lead palladium arsenide (PbPd₂As₂) (P4/nmm)
functional: PET-MAD-S 1.6 (machine-learned potential)
ΔEf: -0.23 eV/atom

Al3NPAs (P3m1), Si substituting for P, 1 in 4
functional: LAK
remark: doubtful: it includes the strain energy of another functional's geometry
substitution energy E_sub: 2.89 eV

barium tin titanium oxide (Ba₂SnTiO₆) (Amm2), neutral Ti self-interstitial, 30-atom supercell, elemental reference states
functional: DFT-PBEsol
remark: doubtful: it includes the strain energy of another functional's geometry
formation energy E_f: 2.74 eV

potassium thallium chloride (KTlCl₂) (P3̄m1), (101̄0) surface plane, 11.2 Å thick
functional: HSE06@PBE
ionization potential: 6.77 eV

ordered W₀.₆Mo₀.₄N (Cm), neutral Mo monovacancy (site 1 of 2), 30 atoms/cell
functional: DFT (r2SCAN)
density of electronic states g(E) within roughly 0.4 eV on either side of the Fermi level: 0.435 states/eV per atom

Ti3AlC (Pm-3m), neutral Al vacancy, 35-atom cell
functional: DFT (LDA)
density of electronic states g(E) within roughly 0.4 eV on either side of the Fermi level: 0.735 states/eV per atom

GeSi₅ (Cmc2₁), Si-site P (site 1 of 5), 1 in every 30 substituted
functional: DFT (r2SCAN)
unit-cell parameter a: 3.895 Å
b: 10.69 Å
length of lattice vector c: 12.65 Å
average nearest-neighbor distance at the 4-coordinate dopant site: 2.358 Å
ΔV/V (per-atom volumes): -0.369 %

zirconium tungsten carbide (Zr₄WC₅) (R3̄m), Zr-site Ta (site 1 of 2), 1 in every 16 substituted
functional: DFT (r2SCAN)
density of electronic states g(E) within roughly 0.4 eV on either side of the Fermi level: 0.197 states/eV per atom

B3 aluminum monophosphide(110) surface, 9.7 Å thick
functional: HSE03
calculated band gap: 1.57 eV
experiment: bulk AlP (F-43m): band gap = 2.45 eV (300 K)

ordered Hf₀.₅Ti₀.₅O₂(010) surface (P2₁/m), 5.8 Å thick
functional: DFT-PBEsol
surface energy σ: 0.43 J m-2

InGaSe2 (P3m1), sheet, 4 layers
functional: r2SCAN+D3(BJ)
ionization potential: 5.71 eV

HfNbC2 (P3m1), Si substituting for C, 1 in 18
functional: DFT-PBEsol
density of electronic states g(E) within roughly 0.4 eV on either side of the Fermi level: 0.379 states/eV per atom

thortveitite-type indium digermanate(110) surface, 16.0 Å thick
functional: DFT-PBE
ionization potential: 7.36 eV

hexagonal tungsten bronze-type aluminium trifluoride, neutral F monovacancy (site 1 of 4), 24 atoms/cell
functional: DFT (LDA)
net spin magnetization integrated over the cell: 1 Bohr magnetons
largest atomic spin magnetic moment: 0.530 Bohr magnetons

Ti2CSn MAX phase (P63/mmc), neutral Sn vacancy, 32-atom cell
functional: DFT-PBE
average outward displacement of the defect's nearest neighbors: -0.001 Å
largest displacement magnitude among host-lattice atoms: 0.041 Å

MgAgSb (F-43m), Ge substituting for Sb, 1 in 8
functional: LDA+SOC
density of electronic states g(E) within roughly 0.4 eV on either side of the Fermi level: 0.170 states/eV per atom

ClF₃Sr₂(112̄0) surface (R3m), 8.3 Å thick
functional: PBE0@PBE
calculated Eg (direct): 7.144 eV

titanium vanadium aluminum carbide (TiV₃Al₂C₂) (P3m1), (112̄0) surface plane, 4.4 Å thick
functional: DFT-PBEsol
mean nearest-neighbour (NN) spacing: 2.119 Å
slab thickness d between the centres of the outermost atoms: 2.971 Å
smallest interatomic separation: 1.902 Å

CHfNZr(112̄0) surface (P3m1), 9.6 Å thick
functional: DFT-PBE
surface energy σ: 2.73 J m-2

GeSi3O8 (P-4), B substituting for Si (site 2 of 2), 1 in 6
functional: DFT-PBE
calculated widest band gap in the vicinity of the Fermi level: 4.859 eV
calculated electronic gap between occupied and empty levels: 0.000 eV

AsGe₂SbTe₅ (P3m1), neutral Te monovacancy (next to 3 Ge and 3 Sb), 36-atom supercell, elemental reference states
functional: MACE-MPA-0 (machine-learned potential)
remark: doubtful: it includes the strain energy of another functional's geometry
formation energy E_f: 1.38 eV

ordered In₀.₅Ga₀.₅AlO₃ (R3)
functional: LAK
calculated widest band gap in the vicinity of the Fermi level: 4.311 eV
calculated electronic gap between occupied and empty levels: 4.311 eV

ordered AlP₀.₅As₀.₅(112̄0) surface (P3m1), 9.9 Å thick
functional: PBE+D3
electron affinity (EA): 3.75 eV

vanadium niobium carbide (VNbC₂) (R3̄m), neutral Nb monovacancy, 28-atom supercell, elemental reference states
functional: DFT-PBEsol
formation energy E_f: 4.80 eV